Simulation summary

the [VO4]³⁻ trianion in the aqueous phase (tetrahedral, spin multiplicity 1) was studied in ωB97M-V/SMD//B3LYP-D4 with no outer waters, where its V–oxo Wiberg bond index equals 1.25.